We ran r2SCAN on the (110) Ir3Ge7-type Mo₃Sb₇ surface and found that its surface energy is 0.99 J/m2.

We ran HSE (33% exact exchange) defect and phase energies with PBEsol corrections in mass action on C-doped GaAs (10^15.5 cm⁻³) grown at 550 °C with an anion share of 0.6 (remark: in holes, at the solubility limit) and found that its log10 of the doping limit per cm³ is 9.987.

We ran r2SCAN on the (201) surface of Th3Si2 in P4/mbm and found that its work function is 3.30 eV.

We ran r2SCAN+D4 on γ-CuBr in F-43m and found that its computed least direct gap is 0.93 eV. Experimentally, it has a band gap of 2.94 eV (298 K).